{"formula": "clean (001)-oriented monoclinic HfO2 surface", "case": "O atom (bonded to Ru) of intact adsorbed RuO4, surface coverage 0.95 nm⁻²", "xc": "r2SCAN+rVV10", "remark": "the surface is metastable, as it has a lower form; a bond of the surface opens", "d_O-Ru [angstrom]": 1.64, "perpendicular height above the outermost heavy atom of the adsorbate-free substrate [angstrom]": 2.6}